Calculated properties

rev-vdW-DF2 gives the reaction NH₂* → NH* + H* on Ru(10-15) precovered with 8.9 NH per nm² (A = 1.35 nm²) (remark: not checked against measurements; the layer rearranges into a higher form than its reference, and a lower one may exist) a reaction energy at infinite separation of the adsorbed species of 0.40 eV.